Simulation summary

r2SCAN+rVV10 predicts that the reaction H(surface) + 1/2 Br2(g) → Br(surface) + 1/2 H2(g) on Si(110), with one H on each top Si atom, after replacing 0.8 H per nm² by Br (1.25 nm² cell) (remark: this method missed its lab check on metals) has a ΔE_r averaged over coverage from 0 to this value of -1.41 eV.
rev-vdW-DF2 predicts that the Al₃Ti(110) slab with one Ni atom substituted at the Ti site 1.3 Å below its Al-terminated surface (remark: this method missed its lab check on pure metals) has a substitutional formation energy referenced to ferromagnetic solid Ni and to solid Ti of 1.08 eV and a segregation energy ΔE_seg referenced to a like site 4.0 Å beneath the surface (negative values favour this site) of 0.24 eV.
ωB97X-D3(BJ) gives gaseous Y(SiH3)3 (name: tris(silyl)yttrium) an Y–Si interatomic distance (central atom to ligand) of 2.857 angstrom and a θ(Si–Y–Si) of 118 degrees.
ωB97X-D3(BJ) predicts that gaseous InEt2(hmds) (name: (bis(trimethylsilyl)amido)diethylindium (INCA-1)) has an In–C interatomic distance (central atom to ligand) of 2.144 angstrom, an interatomic distance d(In-N) of 2.083 angstrom, a θ(C–In–C) of 135 degrees and a C-In-N bond angle of 112 degrees.
r2SCAN+rVV10//rev-vdW-DF2 gives the reaction Rh(CH2CHCH2)3(g) + 27/8 (CH3)3CNH2(g) → Rh(s) + 21/4 CH3CH2CH3(g) + 27/8 CH2CNH(g) (remark: this method missed its lab check, putting depositions too far uphill) a reaction energy from total electronic energies of 2.66 eV, a reaction Gibbs energy at 200 °C with all gaseous species at partial pressures of 1 bar of -1.42 eV, a reaction Gibbs energy at 300 °C with all gaseous species at partial pressures of 1 bar of -2.18 eV and a reaction Gibbs energy at 400 °C with all gaseous species at partial pressures of 1 bar of -2.92 eV.
r2SCAN on r2SCAN+rVV10 geometries predicts that a surface Ru atom (bonded to O and 9 Ru, and to Cl of the adsorbate; 1.1 Å below the adsorbate-free surface's top heavy atom; one of 2 alike) beside reacted HCl (split into Cl (on Ru) and H (on Ru)) on (2×2)-O/Ru(0001) (0.25 ML, hcp hollow) (0.99 nm⁻² coverage) (remark: other products may be lower) has a Bader charge on Ru in the ground state of 0.31 e and an atoms-in-molecules (AIM) charge on Ru with the core vacancy present and its charge counted of 0.00 e.
PBEsol predicts that a substitutional Li atom (Li_Co) in hcp cobalt (#194) has a local moment of the impurity atom of 0.0 μ_B and a total magnetization change on defect formation of -1.8 μ_B.
r2SCAN-D4//ωB97X-D3(BJ) gives gaseous GaH2(NHtBu) (name: (tert-butylamido)dihydridogallium) (remark: not checked against measurements) an adiabatic ionisation energy of 7.93 eV.
HSE06 gives V_N near the interface of coherently strained Al₀.₂₅Ga₀.₇₅N on GaN(0001) (in GaN, 6.2 Å from interface 2 (GaN (0001̄), N face, against Al₀.₂₅Ga₀.₇₅N), 4 Ga neighbours) (remark: one site in one model; a metastable level; this method missed its lab check) a trap energy E_T − E_V for the +3/+2 transition, with respect to the GaN valence band of 0.52 eV, a distance below the GaN CBM of the Fermi level at which charge states +3 and +2 have equal formation energy of 2.69 eV, a trap energy E_T − E_V for the +3/+2 transition, with respect to the Al₀.₂₅Ga₀.₇₅N valence band of 0.67 eV, a distance below the Al₀.₂₅Ga₀.₇₅N CBM of the Fermi level at which charge states +3 and +2 have equal formation energy of 3.04 eV, a trap energy E_T − E_V for the +2/+1 transition, with respect to the GaN valence band of 0.42 eV and a distance below the GaN CBM of the Fermi level at which charge states +2 and +1 have equal formation energy of 2.79 eV.
r2SCAN gives Ta-segregated Mo(110)/wz-AlN(0001̄) coincidence interface, N-terminated (one impurity atom per 0.84 nm², near-coincidence match of 6:5 surface cells, in-plane rotation 19.5°, misfit accommodated by straining AlN 1.4% and -0.6%) (remark: not checked against measurements; an idealized interface, with no sites tried inside the AlN) a ΔE_seg for the most stable segregation site, bulk Mo substitutional reference (negative = attractive) of -0.20 eV.
r2SCAN predicts that polar orthorhombic (space group No. 29, Pca2_1) HfO₂ containing W on 12.5% of cation sites and compensating cation-site vacancies on 6.25% of cation sites (at zero stress, single quasirandom Hf₂₆W₄O₆₄ supercell without domain walls, tensor axes: 1 long axis, 3 along P (P = 0 in fluorite)) (remark: not checked against measurements) has an elastic stiffness C11 of 206 GPa, an elastic stiffness C22 of 319 GPa, an elastic stiffness C33 of 325 GPa, an elastic stiffness C23 of 101 GPa, an elastic stiffness C13 of 52 GPa and an elastic stiffness C12 of 92 GPa.
r2SCAN predicts that V₈N (vanadium nitride) (#136) has an a-axis lattice constant of 8.679 angstrom and a lattice parameter c of 2.959 angstrom.
r2SCAN+rVV10 gives the etch step SF6(g) → 3 F (each on 1 Ir) + SF3 (near the surface, with no covalent bond to it), where the SF3 is held as a cation (SF6 breaking its S-F bond) on Ir(111) at zero adsorbate coverage (A = 1.02 nm² per surface cell) a ZPVE correction to the adsorption energy before reaction of 0 eV and a ZPE correction to the reaction energy (separated reactants → product) of -0.15 eV.
r2SCAN on HSE06 geometries gives a Ni interstitial (Niᵢ) in 4H-silicon carbide (4H polytype, charge +2, spin 1, about C3v symmetry, nucleus: Si with 4 C at 1.85 to 1.94 Å and 1 Ni at 2.56 Å, 2.56 Å from the atom with the most spin, mean of 3 alike) (remark: the isotropic part lacks core polarization) a ²⁹Si isotropic hyperfine coupling constant of -3.75 MHz and a b(²⁹Si) (A∥ = a + 2b) of -0.94 MHz.
transition-state theory on r2SCAN+rVV10 predicts that Mo(C6H6)2 adsorbed on a full inhibitor layer of acetylacetone (enol) (bound by Hacac → C5H7O2* + ½ H2; 2.7 per nm²) on bare (110) face of tungsten (slab cell with a surface area of 1.48 nm²) (remark: not checked against measurements; a structure isn't fully relaxed; with estimated vibrations) has an Arrhenius desorption activation energy of the intact molecule at 250 °C of 0.55 eV, a lg(A/s⁻¹) for desorption of the undissociated molecule, T = 250 °C of 16.4, a common logarithm of k_des in s⁻¹ for the molecularly adsorbed species leaving intact at 150 °C of 9.9, a common logarithm of k_des in s⁻¹ for the molecularly adsorbed species leaving intact at 250 °C of 11.2 and a common logarithm of k_des in s⁻¹ for the molecularly adsorbed species leaving intact at 350 °C of 12.0.
r2SCAN gives an O atom (bonded to 1 In, 2 Ga and 1 Zn at 1.88 to 2.14 Å) in glassy InGaZnO₄ (defect-free, melt-quenched sample 8) (remark: such values missed their lab check; a learned potential made the glass) a C_Q(¹⁷O) of -1.98 MHz and an asymmetry parameter η of the electric field gradient tensor of 0.60.
LC-ωPBE-D3(BJ)/SMD//B3LYP-D4 with no outer waters gives the aqueous conversion of [AgCl(H2O)2] (distorted T-shaped, singlet) to [AgCl(H2O)] (linear, singlet) (mass-balanced with liquid-phase water) (remark: not checked against measurements) a standard ΔG at 25 °C of -6.4 kJ mol⁻¹.
HSE06 gives a Ga dangling bond (backed by two As and one O) near the interface of Al2O3 on Ga-terminated GaAs(001) (0.5 Å into the GaAs from interface 2, the lower cation-terminated (001) face of GaAs against Al2O3, total charge 0, reaction: Ga-H → bare Ga + H on a nearby anion) (remark: one path at one site in one model; not checked against measurements) a forward barrier height of 1.50 eV, an activation energy of the reverse reaction of 0.22 eV and a ΔE_rxn of 1.27 eV.
PBE0-D3(BJ)//ωB97X-D3(BJ) (ωB97X-V for some structures) predicts that the gas-phase oxidative addition Ru(cymene) + NH3 → RuH(cymene)(NH2) (cymene: p-cymene) (remark: the same calculation in ωB97M-V missed its lab check on activation energies) has an activation enthalpy at 298 K relative to the separated reactants on the triplet surface of 0.0 kJ mol⁻¹.
HSE06-D3//r2SCAN+rVV10 gives MoF₆ adsorbed on amorphous Si₃N₄ with 4.3 NH₂ and 4.3 NH per nm² (coverage 0.86 per nm², reacted: split into MoF5 (on N) and F (on Si), 1 Mo-F bond opened) (remark: not checked against measurements; one small patch, and a learned potential made the glass; the surface is metastable, as it has a lower form; other products may be lower) a reactive adsorption energy relative to the gas-phase molecule (negative = exothermic) of -3.67 eV.
r2SCAN gives a free-standing 1.84 nm thick (111) film of CoSi2 (Fm-3m) (18 atomic layers, both faces Si-terminated and cut 0.77 Å above the next Co layer, with 8.2 H atoms/nm² adsorbed in an ordered layer on the top face, 300 K, current along [10-1]) (remark: not checked against measurements) a ballistic electrical conductance per unit width with a rigid -0.2 eV shift of the Fermi level of 17.5 G₀/nm, a ballistic electrical conductance per unit width with a rigid -0.1 eV shift of the Fermi level of 16.4 G₀/nm, a ballistic electrical conductance per unit width with a rigid +0.1 eV shift of the Fermi level of 15.3 G₀/nm and a ballistic electrical conductance per unit width with a rigid +0.2 eV shift of the Fermi level of 14.3 G₀/nm.
rev-vdW-DF2 predicts that AlH₃I adsorbed on the Mo(110) surface (remark: some starts fell apart, so it may be short-lived) has an adsorbate net charge from Bader charge analysis of -0.52 e, a work-function difference between the surface with and without the adsorbate, one adsorbate per 1.12 nm² of -0.25 eV and a harmonic ν_max of the adsorbate of 1384 cm⁻¹.
RPBE//rev-vdW-DF2 gives adsorbed CH₃C(C)C(CH)CH₃ on the Ru/Si-terminated (110) surface of CsCl-type RuSi (remark: the same calculation in rev-vdW-DF2 missed its lab check) a formation energy (reference species: CH₄(g), H₂(g)) of 8.18 eV.
HSE06 predicts that the intralayer interstitial N_i in unsupported monolayer WSi₂N₄ (remark: a charge is only barely stable) has a ground-state charge for electron chemical potential at midgap of -1 e, a highest thermodynamically stable charge state of 1 e and a lower limit of the stable charge-state range of -1 e.